First-principles data

r2SCAN+rVV10 predicts that one He atom in vitreous Al3O3N (at rest in the lowest-energy site of one cell, centered 2.24 Å from the nearest atom of the pristine glass, shortest contact He–O 2.32 Å) (remark: a learned potential made the glass) has a Bader charge on He of -0.04 e, a greatest distance moved by any atom of the glass of 0.10 Å and a strain energy E_strain of the host glass of 0.03 eV.
r2SCAN meta-GGA gives one He atom captured by the N monovacancy in titanium nitride (TiN) (Fm-3m) (He adjacent to 3 Ti and 3 N) a Bader charge on He of -0.15 e and a volume of the He atom's Bader basin of 4.3 Å3.
r2SCAN meta-GGA predicts that He interstitial at the (111) intrinsic stacking fault in zinc telluride (ZnTe) (F-43m) (net charge 0 e) has a Bader charge on He at the most stable fault site of -0.06 e, a shortest interatomic distance from He at its lowest-energy position in the fault of 2.774 Å, a Bader charge on He in the bulk-like region far from the fault of -0.06 e, a shortest interatomic distance to He at a site far from the fault of 2.69 Å and a V_rel (far from the fault) of 4.5 Å3.
r2SCAN+rVV10 gives one He atom in amorphous SiOCN with 11% H (modelled as Si40O40N18C10H14) (at one cell's bottleneck, in a ring of 11 Si, 2 C, 2 N and 7 O atoms, centred 2.25 Å from the nearest atom of the undisturbed glass, closest contact He to H 2.28 Å, at the transition state) (remark: the glass is a bond-switching model) a Bader charge on He of -0.01 e, a greatest distance moved by any atom of the glass of 0.03 Å and a strain energy E_strain of the host glass of 0.00 eV.
r2SCAN+rVV10 gives one He atom in vitreous SiO2 (at the transition state in the bottleneck of one simulation cell, within a ring of 9 Si and 9 O, centered 2.24 Å from the nearest atom of the unperturbed glass, shortest contact He···O 2.34 Å) (remark: a learned potential made the glass) a Bader charge on He of -0.02 e, a greatest distance moved by any atom of the glass of 0.10 Å and a strain energy E_strain of the host glass of 0.03 eV.
r2SCAN+rVV10 predicts that one He atom in amorphous SiO2 with one OH group to six Si (modelled as Si36O75H6) (at one cell's bottleneck, centred 2.49 Å from the nearest atom of the undisturbed glass, closest contact He to O 2.55 Å, at the transition state) (remark: the glass is a bond-switching model) has a Bader charge on He of -0.01 e, a greatest distance moved by any atom of the glass of 0.07 Å and a strain energy E_strain of the host glass of 0.01 eV.
r2SCAN meta-GGA gives cleavage through a sheet of interstitial He in the (111) plane of Si (Fd-3m) (1.95 He per nm² or 1 per 4 primitive cells of the plane, neutral cell, cut between atomic planes 2.36 Å apart, with He on the relaxed surface after cleaving) (remark: the guest has left the surface) a Bader charge on He of 0.00 e.
r2SCAN+rVV10 gives one He atom in vitreous HfSiO4 (saddle point at the diffusion bottleneck in one simulation cell, ring of 4 Hf + 2 Si + 6 O, center 2 Å from the nearest unperturbed host atom, closest contact d(He–O) = 2.29 Å) (remark: a learned potential made the glass) a Bader charge on He of -0.02 e, a greatest distance moved by any atom of the glass of 0.29 Å and a strain energy E_strain of the host glass of 0.08 eV.